First-principles data

θ-Al2O3 [C2/m], N on O's site next to a vacancy of Al, in its lowest form at each charge | DD-r2SCAN (remark: the supercell may bias an open shell's anisotropy; not checked against measurements) | minimum principal component of the elastic dipole tensor, charge state -2, Fermi level at the valence band maximum (positive for expansion): -14.8 eV | median eigenvalue of Pij for q = -2 and EF = Ev (positive = lattice expansion): 3.1 eV | largest principal value of the elastic dipole tensor in charge state -2 with the Fermi level at the VBM (positive for lattice expansion): 9.0 eV